Simulation summary

When an O atom (bonded to 1 In and 3 Zn; 2.70 Å from the defect) at two interstitial H from a split H2 (charge 0; as one H on metal and a hydroxyl; the metals nearest to either H are Zn at 1.7 Å, In at 2.1 Å, Zn at 2.5 Å, Zn at 2.5 Å and In at 2.7 Å) in amorphous InGaZnO$_4$ generated with a cooling rate of 270 K/ps is calculated with LAK on r2SCAN geometries (remark: such values missed their lab check; a learned potential made the glass), the ¹⁷O quadrupole coupling C_Q (eQV_zz/h) is 2.74 MHz.

When the As-Be pair (As$_{\mathrm{Si}}$–Be$_{\mathrm{Si}}$) in 4H-silicon carbide (4H polytype, charge 0, spin 1/2, on the hexagonal site of Si and the quasi-cubic site of Si, about C1 symmetry, nucleus: C with 1 Be at 1.82 Å and 3 Si at 1.84 to 1.86 Å, 3.2 Å from the atom with the most spin) is calculated with HSE06, the principal ¹³C hyperfine coupling constant of smallest magnitude is 5.00 MHz, the intermediate-magnitude principal value of the ¹³C hyperfine tensor is 5.17 MHz, the largest-magnitude principal value of the ¹³C hyperfine tensor is 23.0 MHz and the core spin-polarisation contribution to the ¹³C Fermi contact term is -6.38 MHz.

When oxygen vacancy near the GeO$_2$/Ge(001) interface (d = 0.9 Å from interface 2 into a-GeO$_2$, local coordination 2 × Ge) is calculated with HSE06 (remark: one site in one model; a metastable level; this method missed its lab check), the E$_t$ − E$_v$ (-1/-2), Ge is 0.67 eV, the E$_C$ − E$_t$ (-1/-2, Ge) is -0.01 eV, the thermodynamic transition level ε(-1/-2) relative to the valence band maximum of amorphous GeO$_2$ is 3.87 eV and the energy from the -1/-2 transition level up to the amorphous GeO$_2$ CBM is 1.32 eV.

When the As-Li pair (As$_{\mathrm{N}}$–Li$_{\mathrm{Ga}}$) in α-gallium nitride (charge -2, atom: Li with 4 N at 2.00 to 2.59 Å, 1 As at 2.26 Å and 3 Ga at 2.73 Å, part of the defect) is calculated with r2SCAN ΔSCF (remark: such values missed their lab check, which had only other elements), the Li 1s core-level binding energy shift relative to substitutional Li on the Ga site in charge state -2 is 0.19 eV, the Li 1s initial-state CLS vs. Li_Ga (q = -2) is 0.49 eV and the final-state component of the Li 1s CLS (vs. Li_Ga with q = -2) is -0.30 eV.

When the aqueous cleavage of the Ti-O bond of Ti(OH)3-OTi(OH)3 (a cluster model of TiO2) by OH⁻ (2 further explicit waters, etchant at 1 mol/L, hydrolysis) is calculated with ωB97M-V/SMD//B3LYP-D4 (remark: this method missed its lab check; the metal has fewer neighbors than in many solids, so may react far more easily than its film; the metal may hold too few waters; ωB97M-V's barriers on metals are below measured ones; forms with a further bridge, which can be much lower, were left out), the overall free-energy barrier ΔG‡ (25 °C, largest climb from the reactants or any earlier minimum) is 37.1 kJ mol⁻¹ and the log10 of the Eyring rate constant per bond (s⁻¹) at 25 °C and 1 M etchant is 6.3.

When the Mg-S pair (Mg$_{\mathrm{Al}}$–S$_{\mathrm{N}}$) in wurtzite aluminum nitride (charge +1, spin 1/2, about Cs symmetry, nucleus: Al with 4 N at 1.87 to 1.90 Å, 1.9 Å from the atom with the most spin, mean of 2 alike) is calculated with HSE06 (remark: the isotropic part lacks core polarization), the isotropic ²⁷Al HFCC is -26.3 MHz and the ²⁷Al dipolar hyperfine coupling b (A$_∥$ = a$_{iso}$ + 2b) is 0.74 MHz.

When a Ga atom (bonded to 5 O; 3.52 Å from the defect) at interstitial H (charge -1; as H on metal; nearest metals Ga at 1.6 Å, Ga at 2.3 Å, Ga at 3.0 Å, Ga at 3.1 Å and Ga at 3.2 Å) in amorphous Ga$_2$O$_3$ is calculated with r2SCAN (remark: such values missed their lab check; a learned potential made the glass; usually not the lowest form at this charge), the ⁷¹Ga quadrupole coupling constant (C_Q) is -24.9 MHz and the asymmetry parameter η of the electric field gradient tensor is 0.58.

We ran PBEsol on the band of the O-H stretch of OH bonded to Al (2 modes per cell) at the reacting site before the step Al-O-H* + HfCl4 → Al-O-HfCl3* + HCl (earlier: AlMe3 monomer binds at O-H and loses Me as CH4, then H2O replaces the grafted group's Me with OH, releasing CH4 (twice)) on α-cristobalite SiO$_2$(101) with a single-silanol density of 4.9 nm⁻² (supercell cross-section 1.6 nm²) (remark: such values missed their lab check in r2SCAN+rVV10) and found that its intensity-weighted band centre (harmonic) is 3784 cm-1.